An O atom (bonded to 4 In at 2.17 to 2.47 Å) in amorphous In-Ga oxide (In:Ga = 2:1) (defect-free, quenched sample 1) was studied in r²SCAN with semicore states (remark: such values missed their lab check; a learned potential made the glass), where its ¹⁷O NMR quadrupolar coupling parameter C_Q equals -2.08 MHz. The band of the scissor of NH2 bonded to Si (6 modes per cell) at the reacting site after the step N-MoF5* + N2H4 → N-MoF4(NHNH2)* + HF (earlier: MoF6 binds at N-H and loses F as HF; one surface proton had also moved) on β-Si3N4(0001) surface terminated with 6.0 NH2 and 6.0 NH per nm² (cell area 1.5 nm²) was studied in r²SCAN+rVV10 (remark: such values missed their lab check in r2SCAN+rVV10; the product may have lower forms), where its intensity-weighted average harmonic wavenumber equals 1572 cm-1 and its harmonic wavenumber ν̃ of the deuterated analogue (D instead of H) equals 1177 cm-1. Within ωB97M-V//ωB97X-D3(BJ), the gas-phase dissociation MgEt2 → MgEt + C2H5 (remark: not checked against measurements) is found to have an energy required to break the bond at T = 0 K of 2.40 eV. Within PBE0-D3(BJ) on r²SCAN+rVV10 geometries, one NH3 molecule in amorphous SiOCN with 11% H (modelled as Si40O40N18C10H14) (at one cell's bottleneck, in a ring of 10 Si, 3 N and 7 O atoms, centred 2.12 Å from the nearest atom of the undisturbed glass, closest contact H to H 1.96 Å) (remark: not checked against measurements; the glass is a bond-switching model) is found to have an activation energy for permeation, from the gas phase to the top of the easiest path through the glass of -0.29 eV and a diffusion barrier (highest point on the lowest-barrier path through the glass, relative to the lowest-energy site) of 0.38 eV. amorphous Pd80Si20 with an Pd vacancy (arithmetic mean over sites) was studied in r2SCAN (remark: not checked against measurements; a learned potential made the glass; sites were chosen for an easy hop of the host's atom), where its formation energy referenced to bulk Pd equals 1.36 eV. Interstitial C in monoclinic HfO2 (space group P21/c) (charge -1, spin 1/2, about C1 symmetry, nucleus: Hf with 7 O at 2.11 to 2.31 Å and 1 C at 2.17 Å, 2.17 Å from the atom with the most spin) was studied in DD-PBE0 on HSE06 geometries (remark: this charge is never the stable one; the isotropic part lacks core polarization), where its isotropic component of the ¹⁷⁷Hf hyperfine tensor equals 6.31 MHz and its b(¹⁷⁷Hf) in A∥ = a + 2b equals 2.49 MHz. Within r²SCAN+rVV10, H2O adsorbed on a full inhibitor layer of butanal (bound by butanal → C4H7O* + ½ H2; 5.9 per nm²) on clean molybdenum (110) surface (1.54 nm² supercell) (remark: this method missed its lab check on layers' densities and losses; the reference surface relaxed to a lower form) is found to have an adsorption energy for molecular (undissociated) adsorption, negative if favourable of -0.21 eV. Within transition-state theory with Eckart tunneling on ωB97M-V//ωB97X-D3(BJ), the gas-phase oxidative-addition pathway from Rh(CH2CHCH2)(CO)2 + CH3CH2I to Rh(CH2CHCH2)(C2H5)I(CO)2 (remark: this method missed its lab check on rates; may be far slower at low pressure; backside and radical paths weren't searched) is found to have a log₁₀[k_∞(100 °C)/(cm³ molec⁻¹ s⁻¹)] of -36.0, a log₁₀[k_∞(200 °C)/(cm³ molec⁻¹ s⁻¹)] of -31.6, a log₁₀[k_∞(300 °C)/(cm³ molec⁻¹ s⁻¹)] of -28.7 and a log₁₀[k_∞(400 °C)/(cm³ molec⁻¹ s⁻¹)] of -26.7. Within HSE06, an O vacancy with added N near the interface of amorphous Al2O3 on bixbyite In2O3(001) (5.2 Å into the amorphous Al2O3 from interface 1) (remark: one site in one model; a metastable level; includes a wider rearrangement of the stack; this method missed its lab check) is found to have an ε(+1/0) above E_V of bixbyite In2O3 of 1.99 eV. A substitutional Co atom in diamond cubic Si (space group Fd-3m, #227) (total spin moment of 1 μB in the 0 charge state and 2 μB in the -1 charge state) was studied in DD-r²SCAN (remark: may be a broken-symmetry spin state), where its ε(0/−1) − E_v equals 0.58 eV and its E_c − ε(0/−1) equals 0.57 eV. In experiments on Si (Fd-3m), the defect level above the valence band is 0.39 eV (for Co, acceptor) and the defect level below the conduction band is 0.41 eV (single crystal, for Co, acceptor, substitutional, one of two acceptor levels). Within RPBE//rev-vdW-DF2, the reaction Zn(C2H5)2(g) + 1/2 [RhCl(CO)2]2(g) → Rh(s) + Zn(C2H5)Cl(g) + 1/2 C2H4(g) + 1/2 C2H6(g) + 2 CO(g) (remark: this method missed its lab check, putting depositions too far uphill) is found to have a ΔE_elec of reaction of 0.66 eV, a Gibbs free energy of reaction at 200 °C and 1 bar partial pressure of each gas of -1.14 eV, a Gibbs free energy of reaction at 300 °C and 1 bar partial pressure of each gas of -1.49 eV and a Gibbs free energy of reaction at 400 °C and 1 bar partial pressure of each gas of -1.83 eV. Zn-Ta codoped zincblende GaN with 8.33% and 4.17% of the cations replaced, respectively (σ = 0, single SQS configuration, Ga42Zn4Ta2N48) was studied in r²SCAN+rVV10 (remark: not checked against measurements), where its unit-cell edge length a equals 4.514 angstrom. The etch reaction AlF3(s) + en(g) → AlF3(en)(g) (en = ethylenediamine) of bulk AlF3 crystal (space group R-3c) was studied in ωB97M-V//r²SCAN+rVV10 (remark: only r2SCAN+rVV10 has a lab check's verdict), where its overall ΔE per removed atom equals 1.15 eV. PF2 on Al/Rh-terminated RhAl(110) was studied in RPBE//rev-vdW-DF2 (remark: the same calculation in rev-vdW-DF2 missed its lab check), where its E_form (ref. HF(g), PH3(g), H2(g)) equals -1.74 eV. An N atom (in C2H6N; bonded to 2 C, and to Ir of the surface) of reacted ZrCp(NMe2)3 (split into C9H17N2Zr (on Ir) and C2H6N (on Ir)) on bare Ir(111) (coverage 0.98 per nm²) was studied in PBEsol ΔSCF on r²SCAN+rVV10 geometries (remark: not checked against measurements; other products may be lower), where its shift in nitrogen 1s binding energy from that of nitrogen bonded to 2 C and Zr in gaseous cyclopentadienyl tris(dimethylamino)zirconium, after addition of the adsorbate-free surface's work function equals 0.65 eV. Within rev-vdW-DF2, the SiHCl2 adsorbate on a Si/Ti-terminated (131) slab of C54-type TiSi2 (bulk axes a < b < c) (remark: some starts fell apart, so it may be short-lived) is found to have a shortest adsorbate-to-substrate Cl–Ti bond distance of 2.39 angstrom, a shortest adsorbate-to-substrate Si–Ti bond distance of 2.55 angstrom, a shortest Si(adsorbate)–Si(surface) bond length of 2.83 angstrom, a largest Cl-Si bond length inside the adsorbate of 2.38 angstrom and an internal Si-H bond length of the adsorbate of 1.50 angstrom. Within LAK on r²SCAN geometries, an O atom (bonded to 2 In and 1 Zn; to 2 In and 2 Zn without the defect; 2.53 Å from the defect) at interstitial H (charge -1; as H on metal; nearest metals Ga at 1.6 Å, Zn at 1.7 Å, In at 2.9 Å, Zn at 3.0 Å and Zn at 3.5 Å) in InGaZnO4 with an amorphous structure (remark: such values missed their lab check; a learned potential made the glass; usually not the lowest form at this charge; includes a lasting rearrangement of the glass) is found to have a ¹⁷O NMR quadrupolar coupling parameter C_Q of 3.73 MHz. Within a collision-limit estimate on ωB97M(2)//PBE0-D3(BJ) with Lindemann falloff, the gas-phase reaction Zr(CH3O)(MeCp)2(CH3) → Zr(CH3O)(MeCp)2 + CH3 (remark: not checked against measurements) is found to have a log k upper limit (base 10, k in s⁻¹) at 300 °C and 100 Pa N2 of -3.9. The removal of one surface atom as TiF4(g) on bare TiN(100) following fluorine adsorption, 5.6 × 10¹⁴ cm⁻² F added (0.71 nm² surface cell) was studied in RPBE//r²SCAN+rVV10 (remark: not checked against measurements; an upper bound), where its energy cost of removal at the easiest site found, with any ligands abstracted from the surface equals 2.82 eV. Within HSE06 on r²SCAN+rVV10 geometries, anatase-type TiO2 doped with 1 Ti-site Er and 1 O-site F per 8 formula units (lowest-energy configuration found, zero stress) (remark: the same calculation in r2SCAN+rVV10 missed its lab check; these methods wrongly put other TiO2 phases below rutile) is found to have a total-energy difference (this phase minus rutile) of -104.9 meV per formula unit. dissociative electron ionisation of an isolated ZrH2F molecule into ZrHF⁺, atomic hydrogen and 2 outgoing electrons was studied in PBE0-D3(BJ)//ωB97X-D3(BJ) (remark: not checked against measurements), where its thermochemical threshold E_th(0 K) equals 10.09 eV. Within ωB97M(2)//PBE0-D3(BJ), the gas-phase reaction Mg(iBu)2 → MgH(iBu) + Me2C=CH2 (remark: not checked against measurements) is found to have a ΔH_rxn at 298 K of 88.0 kJ/mol. Within rev-vdW-DF2//r²SCAN+rVV10, the etch step *Al + *OH + HCl(g) → *Al-Cl + H2O(g) (HCl turning OH into H2O) on a-Al2O3 surface, OH coverage 7.2 nm⁻² (1.11 nm² surface cell) (remark: not checked against measurements; a higher saddle may lie on the way; one patch of a glass that a learned potential made; the saddle covers only a later part of the step; the saddle covers only part of the step; the surface is metastable, as it has a lower form) is found to have a reverse barrier from the adsorbed products of 0.27 eV. Within r²SCAN+rVV10, one Ne atom in amorphous SiO2 (at one cell's bottleneck, in a ring of 7 Si and 7 O atoms, centred 2.05 Å from the nearest atom of the undisturbed glass, closest contact Ne to O 2.49 Å) (remark: not checked against measurements; a learned potential made the glass) is found to have an activation energy for permeation, from the gas phase to the top of the easiest path through the glass of 0.24 eV, a diffusion barrier (highest point on the lowest-barrier path through the glass, relative to the lowest-energy site) of 0.40 eV and a zero-point contribution to the permeation barrier of 0.02 eV.